WC run on fluorite cadmium difluoride, -1.5% axial strain in the [110] direction (remark: doubtful) finished: harmonic mean of the directional hole effective masses = 2.744 m₀
GFN1-xTB (tight binding) run on GeSi5N8 (space group Pm), +1.5% biaxial strain in the (001) plane finished: harmonic mean of the directional hole effective masses = 1.808 m₀, E_strain = 5.168 meV per atom, mean in-plane normal stress in the tension-positive convention = 4.687 GPa
PBEsol run on M'-yttrium orthotantalate (space group P2/c, monoclinic), under biaxial strain of -0.75% in the (001) plane finished: harmonic mean of the directional hole effective masses = 1.820 m₀, E_strain = 1.391 meV per atom, mean in-plane normal stress in the tension-positive convention = -2.145 GPa
PW91 run on Mo2SeS3, atomically thin sheet, uniaxially strained by +0.8% along a shortest lattice vector finished: harmonic mean of the directional hole effective masses = 0.593 m₀